PBE+D3 gives tetragonal elemental bismuth (I41/amd, no. 141) a mean density of states in a window of roughly ±0.2 eV centred on EF of 0.526 states/eV per atom and a mean Fermi velocity ⟨vF⟩ of 14.78 10⁵ m/s.
PBE gives hexagonal Li2MgSb (P63/mmc, no. 194) a mean density of states in a window of roughly ±0.2 eV centred on EF of 0.462 states/eV per atom.